With PBE, we obtain for InGa7Sb8 (P-4m2) (widely separated impurity pair) a shortest distance between the two In atoms of 6.284 Å.